Task: estimate the r2SCAN meta-GGA result for Hf6CO in C2/m.
Answer: bulk resistivity times mean free path along the axis where the product is largest 32.1 ×10⁻¹⁶ Ω m²

Task: estimate the r2SCAN meta-GGA result for LaCrB4 in Pbam.
Answer: bulk resistivity times mean free path along the axis where the product is largest 269 ×10⁻¹⁶ Ω m²

Q: What does r2SCAN meta-GGA give for Ca4In2O in I4_1/amd?
A: The bulk resistivity times mean free path along the axis where the product is largest is 206 ×10⁻¹⁶ Ω m².

Q: What does r2SCAN meta-GGA give for CaPdP in P-6m2?
A: The bulk resistivity times mean free path along the axis where the product is largest is 530 ×10⁻¹⁶ Ω m².